Computed values

At the MACE-MPA-0+D3(BJ) (machine-learned potential) level, ZrGeO₄ (Pmn2₁, no. 31) shows a lowest optical phonon at the zone centre (negative if imaginary) of 97.03 cm⁻¹.
According to DFT-PBEsol, ordered AlP₀.₃₇₅As₀.₆₂₅ (Pm, no. 6) (-3.6% uniaxial strain along [001]) has a lowest optical phonon at the zone centre (negative if imaginary) of 57.75 cm⁻¹.
At the PET-MAD-S 1.6 (machine-learned potential) level, wurtzite InSb (P6₃mc, no. 186) shows a lowest optical phonon at the zone centre (negative if imaginary) of 34.40 cm⁻¹.
At the DFT (LDA) level, PbTiTe₃ (Amm2, no. 38) shows a lowest optical phonon at the zone centre (negative if imaginary) of 34.13 cm⁻¹.
According to DFT-PBEsol, ordered Na₀.₅Li₀.₅AlO₂ (C2/m, no. 12) has a lowest optical phonon at the zone centre (negative if imaginary) of 178.4 cm⁻¹, a mean electronic relative permittivity of 3.039 and a long-wavelength refractive index (mean over directions) of 1.743.
According to DFT-PBEsol, ordered Mg₀.₅Zn₀.₅O (P3m1, no. 156) (+1% biaxial strain in the (0001) plane) has a lowest optical phonon at the zone centre (negative if imaginary) of 133.0 cm⁻¹, a mean electronic relative permittivity of 3.831 and a long-wavelength refractive index (mean over directions) of 1.957.
According to PBE+D3(BJ), P (Cmce, no. 64) (at 0.5 GPa) has a lowest optical phonon at the zone centre (negative if imaginary) of 85.47 cm⁻¹.
At the optB88-vdW level, WSTe (R3m, no. 160) (+0.5% biaxial strain in the (0001) plane) shows a lowest optical phonon at the zone centre (negative if imaginary) of 147.6 cm⁻¹.
At the SevenNet-l3i5 (machine-learned potential) level, InGaAl2Se6 (R3) shows a lowest optical phonon at the zone centre (negative if imaginary) of 29.00 cm⁻¹.
According to DFT-r2SCAN, wurtzite BP has a lowest optical phonon at the zone centre (negative if imaginary) of 224.5 cm⁻¹.
At the PET-OMat-S (machine-learned potential) level, Ni2Zn2SbAs (P4mm) (-1.5% uniaxial strain along [001], other dimensions held) shows a lowest optical phonon at the zone centre (negative if imaginary) of 85.65 cm⁻¹.
At the PBE+D3(BJ) level, CaBr₂ (P3̄m1, no. 164) shows a lowest optical phonon at the zone centre (negative if imaginary) of 98.40 cm⁻¹, a mean electronic relative permittivity of 3.202, a long-wavelength refractive index (mean over directions) of 1.789 and a birefringence (extraordinary less ordinary index) of -0.081.